{"compound": "gas-phase oxidative addition Ir(EtCp)(CO) + SiH2Cl2 → IrH(SiHCl2)(EtCp)(CO)", "method": "collision theory for hard spheres 5 Å across", "remark": "not checked against measurements; no saddle was found, and the real rate may be far lower; needs a change of spin, so may be far slower; another path, which needs no crossing of spins, may set the rate; may be far slower at low pressure", "log10 of the upper-bound rate coefficient in cm³/(molecule·s) at the high-pressure limit (HPL) for the singlet route at 100 °C": -9.6, "log10 of the upper-bound rate coefficient in cm³/(molecule·s) at the high-pressure limit (HPL) for the singlet route at 200 °C": -9.5, "log10 of the upper-bound rate coefficient in cm³/(molecule·s) at the high-pressure limit (HPL) for the singlet route at 300 °C": -9.5, "log10 of the upper-bound rate coefficient in cm³/(molecule·s) at the high-pressure limit (HPL) for the singlet route at 400 °C": -9.5}
{"compound": "exchange reaction CuI(g) + Al(C2H5)3(g) → Cu(C2H5)(g) + Al(C2H5)2I(g)", "method": "collision-limit rate theory on r2SCAN-D4//ωB97X-D3(BJ)", "remark": "not checked against measurements; no saddle was found, and the real rate may be far lower; the pair may be trapped as a complex", "log10 of an upper limit on the rate constant (cm³ molecule⁻¹ s⁻¹) at 100 °C in the high-pressure limit": -9.7, "log10 of an upper limit on the rate constant (cm³ molecule⁻¹ s⁻¹) at 200 °C in the high-pressure limit": -9.6, "log10 of an upper limit on the rate constant (cm³ molecule⁻¹ s⁻¹) at 300 °C in the high-pressure limit": -9.6, "log10 of an upper limit on the rate constant (cm³ molecule⁻¹ s⁻¹) at 400 °C in the high-pressure limit": -9.5}
{"compound": "exchange reaction TiH3F(g) + AlH3(g) → TiH4(g) + AlH2F(g)", "method": "collision-limit rate theory on PBE0-D3(BJ)//ωB97X-D3(BJ)", "remark": "not checked against measurements; no saddle was found, and the real rate may be far lower; the pair may be trapped as a complex", "log10 of an upper limit on the rate constant (cm³ molecule⁻¹ s⁻¹) at 100 °C in the high-pressure limit": -18.1, "log10 of an upper limit on the rate constant (cm³ molecule⁻¹ s⁻¹) at 200 °C in the high-pressure limit": -16.2, "log10 of an upper limit on the rate constant (cm³ molecule⁻¹ s⁻¹) at 300 °C in the high-pressure limit": -14.9, "log10 of an upper limit on the rate constant (cm³ molecule⁻¹ s⁻¹) at 400 °C in the high-pressure limit": -14.0}
{"compound": "gas-phase reaction of YCl3 with HN(CH3)2 to form Y(N(CH3)2)Cl2 by proton transfer and HCl elimination", "method": "collision-limit rate theory on r2SCAN-D4//ωB97X-D3(BJ)", "remark": "the same calculation in ωB97M-V missed its lab check on rates; no saddle was found, and the real rate may be far lower; the pair may be trapped as a complex", "log10 of an upper limit on the rate constant (cm³ molecule⁻¹ s⁻¹) at 100 °C in the high-pressure limit": -25.0, "log10 of an upper limit on the rate constant (cm³ molecule⁻¹ s⁻¹) at 200 °C in the high-pressure limit": -21.9, "log10 of an upper limit on the rate constant (cm³ molecule⁻¹ s⁻¹) at 300 °C in the high-pressure limit": -19.8, "log10 of an upper limit on the rate constant (cm³ molecule⁻¹ s⁻¹) at 400 °C in the high-pressure limit": -18.3}
{"compound": "Al(CH3O)2F + CH3OH → Al(CH3O)3 + HF (gas-phase protonolysis)", "method": "collision-limit rate theory on r2SCAN-D4//ωB97X-D3(BJ)", "remark": "the same calculation in ωB97M-V missed its lab check on rates; no saddle was found, and the real rate may be far lower", "log10 of an upper limit on the rate constant (cm³ molecule⁻¹ s⁻¹) at 100 °C in the high-pressure limit": -17.7, "log10 of an upper limit on the rate constant (cm³ molecule⁻¹ s⁻¹) at 200 °C in the high-pressure limit": -16.2, "log10 of an upper limit on the rate constant (cm³ molecule⁻¹ s⁻¹) at 300 °C in the high-pressure limit": -15.3, "log10 of an upper limit on the rate constant (cm³ molecule⁻¹ s⁻¹) at 400 °C in the high-pressure limit": -14.6}
{"compound": "gas-phase ligand exchange Mo(N(CH3)2)4 + AlCl3 → Mo(N(CH3)2)3Cl + Al(N(CH3)2)Cl2", "method": "collision theory for hard spheres 5 Å across", "remark": "not checked against measurements; no saddle was found, and the real rate may be far lower; one step's saddle wasn't found in DFT; the pair may be trapped as a complex", "log10 of an upper limit on the rate constant (cm³ molecule⁻¹ s⁻¹) at 100 °C in the high-pressure limit": -9.6, "log10 of an upper limit on the rate constant (cm³ molecule⁻¹ s⁻¹) at 200 °C in the high-pressure limit": -9.6, "log10 of an upper limit on the rate constant (cm³ molecule⁻¹ s⁻¹) at 300 °C in the high-pressure limit": -9.5, "log10 of an upper limit on the rate constant (cm³ molecule⁻¹ s⁻¹) at 400 °C in the high-pressure limit": -9.5}
{"compound": "gas-phase abstraction Al(CH3CH(CH3)O)(CH3)2 + Cl -> Al(CH3CH(CH2)O)(CH3)2 + HCl", "method": "collision-limit rate theory on CCSD(T)//ωB97X-D3(BJ)", "remark": "this method's rates of abstraction were about tenfold off measurements; no saddle was found, and the real rate may be far lower; the pair may be trapped as a complex", "log10 of an upper limit on the rate constant (cm³ molecule⁻¹ s⁻¹) at 100 °C in the high-pressure limit": -9.4, "log10 of an upper limit on the rate constant (cm³ molecule⁻¹ s⁻¹) at 200 °C in the high-pressure limit": -9.4, "log10 of an upper limit on the rate constant (cm³ molecule⁻¹ s⁻¹) at 300 °C in the high-pressure limit": -9.3, "log10 of an upper limit on the rate constant (cm³ molecule⁻¹ s⁻¹) at 400 °C in the high-pressure limit": -9.3}
{"compound": "exchange reaction CoCl2(g) + Zn(C2H5)2(g) → Co(C2H5)Cl(g) + Zn(C2H5)Cl(g)", "method": "collision-limit rate theory on CCSD(T)//ωB97X-D3(BJ)", "remark": "not checked against measurements; no saddle was found, and the real rate may be far lower; the pair may be trapped as a complex", "log10 of an upper limit on the rate constant (cm³ molecule⁻¹ s⁻¹) at 100 °C in the high-pressure limit": -9.8, "log10 of an upper limit on the rate constant (cm³ molecule⁻¹ s⁻¹) at 200 °C in the high-pressure limit": -9.6, "log10 of an upper limit on the rate constant (cm³ molecule⁻¹ s⁻¹) at 300 °C in the high-pressure limit": -9.6, "log10 of an upper limit on the rate constant (cm³ molecule⁻¹ s⁻¹) at 400 °C in the high-pressure limit": -9.5}
{"compound": "Mo(NH2)Cl3 + NH3 → Mo(NH2)2Cl2 + HCl (gas-phase protonolysis)", "method": "collision-limit rate theory on r2SCAN-D4//ωB97X-D3(BJ)", "remark": "the same calculation in ωB97M-V missed its lab check on rates; no saddle was found, and the real rate may be far lower; the pair may be trapped as a complex", "log10 of an upper limit on the rate constant (cm³ molecule⁻¹ s⁻¹) at 100 °C in the high-pressure limit": -18.0, "log10 of an upper limit on the rate constant (cm³ molecule⁻¹ s⁻¹) at 200 °C in the high-pressure limit": -16.1, "log10 of an upper limit on the rate constant (cm³ molecule⁻¹ s⁻¹) at 300 °C in the high-pressure limit": -14.9, "log10 of an upper limit on the rate constant (cm³ molecule⁻¹ s⁻¹) at 400 °C in the high-pressure limit": -14.0}
{"compound": "the gas-phase ligand exchange TiH2Br2 + SiH4 → TiH3Br + SiH3Br", "method": "collision-limit rate theory on ωB97M-V//ωB97X-D3(BJ)", "remark": "not checked against measurements; no saddle was found, and the real rate may be far lower; the pair may lose H2 instead", "log10 of an upper limit on the rate constant (cm³ molecule⁻¹ s⁻¹) at 100 °C in the high-pressure limit": -25.3, "log10 of an upper limit on the rate constant (cm³ molecule⁻¹ s⁻¹) at 200 °C in the high-pressure limit": -21.7, "log10 of an upper limit on the rate constant (cm³ molecule⁻¹ s⁻¹) at 300 °C in the high-pressure limit": -19.4, "log10 of an upper limit on the rate constant (cm³ molecule⁻¹ s⁻¹) at 400 °C in the high-pressure limit": -17.8}
{"compound": "exchange reaction CuI(g) + AlH(CH3)2(g) → CuH(g) + Al(CH3)2I(g)", "method": "collision-limit rate theory on CCSD(T)//ωB97X-D3(BJ)", "remark": "not checked against measurements; no saddle was found, and the real rate may be far lower; the pair may be trapped as a complex", "log10 of an upper limit on the rate constant (cm³ molecule⁻¹ s⁻¹) at 100 °C in the high-pressure limit": -10.0, "log10 of an upper limit on the rate constant (cm³ molecule⁻¹ s⁻¹) at 200 °C in the high-pressure limit": -10.0, "log10 of an upper limit on the rate constant (cm³ molecule⁻¹ s⁻¹) at 300 °C in the high-pressure limit": -10.0, "log10 of an upper limit on the rate constant (cm³ molecule⁻¹ s⁻¹) at 400 °C in the high-pressure limit": -9.9}
{"compound": "exchange reaction TiH3F(g) + BH3(g) → TiH4(g) + BH2F(g)", "method": "collision-limit rate theory on ωB97M-V//ωB97X-D3(BJ)", "remark": "not checked against measurements; no saddle was found, and the real rate may be far lower; the pair may be trapped as a complex", "log10 of an upper limit on the rate constant (cm³ molecule⁻¹ s⁻¹) at 100 °C in the high-pressure limit": -22.3, "log10 of an upper limit on the rate constant (cm³ molecule⁻¹ s⁻¹) at 200 °C in the high-pressure limit": -19.5, "log10 of an upper limit on the rate constant (cm³ molecule⁻¹ s⁻¹) at 300 °C in the high-pressure limit": -17.7, "log10 of an upper limit on the rate constant (cm³ molecule⁻¹ s⁻¹) at 400 °C in the high-pressure limit": -16.4}
{"compound": "exchange reaction Sn(C2H5)Cl(g) + Zn(C2H5)2(g) → Sn(C2H5)2(g) + Zn(C2H5)Cl(g)", "method": "collision-limit rate theory on PW6B95-D3(BJ)//ωB97X-D3(BJ)", "remark": "not checked against measurements; no saddle was found, and the real rate may be far lower", "log10 of an upper limit on the rate constant (cm³ molecule⁻¹ s⁻¹) at 100 °C in the high-pressure limit": -10.6, "log10 of an upper limit on the rate constant (cm³ molecule⁻¹ s⁻¹) at 200 °C in the high-pressure limit": -10.5, "log10 of an upper limit on the rate constant (cm³ molecule⁻¹ s⁻¹) at 300 °C in the high-pressure limit": -10.5, "log10 of an upper limit on the rate constant (cm³ molecule⁻¹ s⁻¹) at 400 °C in the high-pressure limit": -10.4}
{"compound": "the gas-phase ligand exchange MoH3Cl + AlH3 → MoH4 + AlH2Cl", "method": "collision-limit rate theory on PBE0-D3(BJ)//ωB97X-D3(BJ)", "remark": "not checked against measurements; no saddle was found, and the real rate may be far lower; the pair may be trapped as a complex", "log10 of an upper limit on the rate constant (cm³ molecule⁻¹ s⁻¹) at 100 °C in the high-pressure limit": -9.5, "log10 of an upper limit on the rate constant (cm³ molecule⁻¹ s⁻¹) at 200 °C in the high-pressure limit": -9.5, "log10 of an upper limit on the rate constant (cm³ molecule⁻¹ s⁻¹) at 300 °C in the high-pressure limit": -9.5, "log10 of an upper limit on the rate constant (cm³ molecule⁻¹ s⁻¹) at 400 °C in the high-pressure limit": -9.5}
{"compound": "exchange reaction ScH2Br(g) + AlH3(g) → ScH3(g) + AlH2Br(g)", "method": "collision-limit rate theory on r2SCAN-D4//ωB97X-D3(BJ)", "remark": "not checked against measurements; no saddle was found, and the real rate may be far lower; the pair may be trapped as a complex", "log10 of an upper limit on the rate constant (cm³ molecule⁻¹ s⁻¹) at 100 °C in the high-pressure limit": -19.7, "log10 of an upper limit on the rate constant (cm³ molecule⁻¹ s⁻¹) at 200 °C in the high-pressure limit": -17.5, "log10 of an upper limit on the rate constant (cm³ molecule⁻¹ s⁻¹) at 300 °C in the high-pressure limit": -16.0, "log10 of an upper limit on the rate constant (cm³ molecule⁻¹ s⁻¹) at 400 °C in the high-pressure limit": -15.0}
{"compound": "Sn(NH2)3Cl + NH3 → Sn(NH2)4 + HCl (gas-phase protonolysis)", "method": "collision-limit rate theory on ωB97M-V//ωB97X-D3(BJ)", "remark": "this method missed its lab check on rates; no saddle was found, and the real rate may be far lower", "log10 of an upper limit on the rate constant (cm³ molecule⁻¹ s⁻¹) at 100 °C in the high-pressure limit": -23.1, "log10 of an upper limit on the rate constant (cm³ molecule⁻¹ s⁻¹) at 200 °C in the high-pressure limit": -20.2, "log10 of an upper limit on the rate constant (cm³ molecule⁻¹ s⁻¹) at 300 °C in the high-pressure limit": -18.3, "log10 of an upper limit on the rate constant (cm³ molecule⁻¹ s⁻¹) at 400 °C in the high-pressure limit": -17.0}